Formula  Space group  Method  Result
ThRu₂Si₂  I4/mmm  r2SCAN  share of sunlight that a flat surface absorbs 51 %; plasmonic quality −ε1/ε2 at 633 nm 0.00; reflectance at 633 nm 45 %; transmittance of daylight through a film 10 nm thick 28 %; contrast of the reflectance between polarisations at 633 nm 7 points; mean ε2 of the transitions between bands from 800 to 2500 nm 15.7
NaAcSb₂Se  P2₁/m  r2SCAN+rVV10  share of sunlight that a flat surface absorbs 48 %; plasmonic quality −ε1/ε2 at 1064 nm 0.00; reflectance at 1064 nm 55 %; transmittance of daylight through a film 10 nm thick 49 %; contrast of the reflectance between polarisations at 1064 nm 42 points
BaAl2Si2  I4/mmm  r2SCAN  share of sunlight that a flat surface absorbs 57 %; plasmonic quality −ε1/ε2 at 555 nm 0.00; reflectance at 555 nm 47 %; transmittance of daylight through a film 10 nm thick 25 %; contrast of the reflectance between polarisations at 555 nm 4 points; ratio of the second-greatest to the greatest of the three principal plasma energies 1
PbSbTe₂  R-3m  r2SCAN  share of sunlight that a flat surface absorbs 26 %; plasmonic quality −ε1/ε2 at 250 nm 1.29; reflectance at 250 nm 53 %; transmittance of daylight through a film 10 nm thick 14 %; contrast of the reflectance between polarisations at 250 nm 39 points
Li₂SrCd₂  I4/mmm  r2SCAN+rVV10  share of sunlight that a flat surface absorbs 22 %; plasmonic quality −ε1/ε2 at 300 nm 0.80
pyrite-type palladium diarsenide  -  r2SCAN  share of sunlight that a flat surface absorbs 42 %; plasmonic quality −ε1/ε2 at 633 nm 0.00; reflectance at 633 nm 58 %; transmittance of daylight through a film 10 nm thick 13 %; contrast of the reflectance between polarisations at 633 nm 0 points; ratio of the second-greatest to the greatest of the three principal plasma energies 1
SrAl4  I4/mmm  r2SCAN  share of sunlight that a flat surface absorbs 40 %; plasmonic quality −ε1/ε2 at 350 nm 1.10; reflectance at 350 nm 72 %; transmittance of daylight through a film 10 nm thick 13 %; contrast of the reflectance between polarisations at 350 nm 6 points
BaInGa  C2/m  r2SCAN  share of sunlight that a flat surface absorbs 43 %; plasmonic quality −ε1/ε2 at 532 nm 0.09; reflectance at 532 nm 59 %; transmittance of daylight through a film 10 nm thick 16 %; contrast of the reflectance between polarisations at 532 nm 3 points
YSb₂Te  Cmcm  r2SCAN  share of sunlight that a flat surface absorbs 47 %; plasmonic quality −ε1/ε2 at 633 nm 0.00; reflectance at 633 nm 55 %; transmittance of daylight through a film 10 nm thick 26 %; contrast of the reflectance between polarisations at 633 nm 30 points; mean ε2 of the transitions between bands from 800 to 2500 nm 16.8
ScTiNCl₂  P3m1  r2SCAN+rVV10  share of sunlight that a flat surface absorbs 56 %; plasmonic quality −ε1/ε2 at 633 nm 0.00; reflectance at 633 nm 33 %
K₄Li₅Au  I4/mmm  r2SCAN  share of sunlight that a flat surface absorbs 20 %; plasmonic quality −ε1/ε2 at 555 nm 2.29; reflectance at 555 nm 78 %; transmittance of daylight through a film 10 nm thick 75 %; contrast of the reflectance between polarisations at 555 nm 26 points
MgPdAl  Pnma  r2SCAN  share of sunlight that a flat surface absorbs 27 %; plasmonic quality −ε1/ε2 at 633 nm 1.08; reflectance at 633 nm 74 %; transmittance of daylight through a film 10 nm thick 32 %
ZrMoP  P-62m  r2SCAN  share of sunlight that a flat surface absorbs 48 %; plasmonic quality −ε1/ε2 at 633 nm 0.00; reflectance at 633 nm 53 %
Mg₂Au₂Al  I4mm  r2SCAN  share of sunlight that a flat surface absorbs 20 %; plasmonic quality −ε1/ε2 at 350 nm 1.39; reflectance at 350 nm 69 %; transmittance of daylight through a film 10 nm thick 21 %; contrast of the reflectance between polarisations at 350 nm 0 points; ratio of the second-greatest to the greatest of the three principal plasma energies 1
SrGaSi  P-6m2  r2SCAN  share of sunlight that a flat surface absorbs 57 %; plasmonic quality −ε1/ε2 at 800 nm 0.00; reflectance at 800 nm 31 %; transmittance of daylight through a film 10 nm thick 37 %; contrast of the reflectance between polarisations at 800 nm 22 points
CaMgIn6  P4/mmm  r2SCAN  share of sunlight that a flat surface absorbs 15 %; plasmonic quality −ε1/ε2 at 633 nm 1.96; reflectance at 633 nm 86 %; transmittance of daylight through a film 10 nm thick 19 %; contrast of the reflectance between polarisations at 633 nm 1 points